r2SCAN on r2SCAN+rVV10 geometries gives an F atom (bonded to Ti of the surface) of reacted HF (split into F (on Ti) and H (on Ti)) on TiN(100) (clean surface) (surface concentration Γ = 0.86 nm⁻²) (remark: other products may be lower) a ground-state QTAIM charge of F of -0.68 e, a q_Bader(F) with the core hole (hole charge included) of 0.00 e and a gain in QTAIM electron population of the adsorbate due to the core hole (exaggerates the charge transfer) of 0.32. LAK on r2SCAN geometries gives an In atom (neighbours O at 2.05, 2.12, 2.18, 2.21, 2.30 and 2.55 Å; nearest metal Ga at 3.15 Å; 5.31 Å from the defect) at an O vacancy holding one H (charge 0; as H on metal; the missing O was bonded to 1 In and 3 Ga; nearest metals Ga at 2.1 Å, In at 2.1 Å, Ga at 2.3 Å, Ga at 2.4 Å and Ga at 3.3 Å) in amorphous In-Ga oxide (In:Ga = 1:2) (remark: a learned potential made the glass; this form is never the stable one in HSE06) a s contribution to the local spin moment in the PAW sphere of 0.001 electrons, an atomic p spin population (PAW sphere) of 0.001 electrons and a nd↑ − nd↓ in the atom's PAW sphere of 0.000 electrons. rev-vdW-DF2 predicts that the dissociation step *Ni(CO)₂ → *Ni(CO) + *CO on the (110) facet of NiAl terminated by both Al and Ni has a transition-state Ni–C bond length for the bond being broken of 2.50 Å, a TS imaginary mode frequency with a frozen slab (absolute value) of 93 cm^-1, a net QTAIM charge on the adsorbate in the transition state of -0.75 e and an E_ZPE(TS) − E_ZPE(IS) of -0.01 eV. r2SCAN+rVV10 predicts that (La, N) co-substituted perovskite SrTiO₃ (1 La on Sr sites and 1 N on O sites per 4 formula units) (lowest-energy config. found, stress σ = 0, s.g. P1) (remark: not checked against measurements) has an average Sr–ligand bond length of 2.724 Å, a min. Sr bond length of 2.535 Å, a Sr effective coordination number of 10.8, a maximum Sr displacement from the ideal position of 0.05 Å, an average La–ligand bond length of 2.655 Å and a min. La bond length of 2.512 Å. r2SCAN+rVV10//rev-vdW-DF2 predicts that the dissociation of SiBrI₂* into SiI₂* and Br* on Si-terminated hexagonal MoSi₂(10-11) (remark: not checked against measurements; the surface itself rearranges) has a surface reaction energy ΔE, each adsorbate in its own cell of -0.89 eV. PBE0-D3(BJ)//ωB97X-D3(BJ) predicts that the gas-phase dissociation GaCpCl2 → GaCl2 + Cp (remark: not checked against measurements) has a bond dissociation energy D_0 of 2.58 eV. r2SCAN+rVV10 gives MoO2Cl2 adsorbed on Si(100)-(2×1), with one NH2 and one H on each dimer, and every NH2 on the same side of the row (coverage 0.85 per nm², intact) (remark: at best metastable, as a reacted form is lower in r2SCAN+rVV10) a total Bader charge summed over the adsorbate atoms, net of nuclear charge of -0.24 e and a vacuum level shift upon adsorption of 1.16 eV. ωB97M-V//ωB97X-D3(BJ) gives gaseous Ru(allyl)(CO)3 (name: (allyl)tricarbonylruthenium) a cation energy change on optimisation from the neutral molecule's geometry of -0.66 eV and an E(anion, optimized) − E(anion, neutral geometry) of -0.40 eV. optB88-vdW//rev-vdW-DF2 predicts that the elementary step CH₃NCH₂* + * → CH₃NCH* + H* on CoSi₂(111) with Si termination (remark: the same calculation in rev-vdW-DF2 missed its lab check) has an intrinsic activation energy of the surface step, from the adsorbed reactant of 0.84 eV and an apparent activation barrier, referenced to the gas-phase reactant of -0.63 eV. r2SCAN predicts that an O vacancy with 2 N in place of 2 O beside it near the interface of amorphous HfO2 on amorphous In2O3 (1.3 Å into the amorphous In2O3 from interface 1) (remark: one site in one model; a metastable level in HSE06; the glass itself may hold the carrier; a nearby site is lower; a lower state of another sort isn't counted; the same calculation in HSE06 missed its lab check) has a +4/+3 trap level above the valence band edge of amorphous In₂O₃ of 0.87 eV. PBEsol ΔSCF on r2SCAN+rVV10 geometries predicts that a Ta atom (bonded to 4 N) of gaseous (tert-butylimido)tris(ethylmethylamido)tantalum (Ta(NtBu)(NEtMe)3) (isolated molecular species) (remark: its lab check passed, but lacked some of these elements; its calibration, in a metal, may not carry over; less sure for a transition metal in a compound) has a Ta 4f7/2 XPS binding energy on the vacuum scale with single-line experimental calibration of 28.55 eV. r2SCAN gives vacant O site near the boundary between non-crystalline HfO₂ and non-crystalline InGaZnO₄ (distance to interface 1 = 2.7 Å, in a-InGaZnO₄, neighbors 1 × Ga, 1 × In, 1 × Zn, EF − E_VBM(a-InGaZnO₄) = 0, μ from the O₂ molecule) (remark: one site in one model; a lower structure may be missing; not checked against measurements) an E^f (q = +2) of -0.41 eV.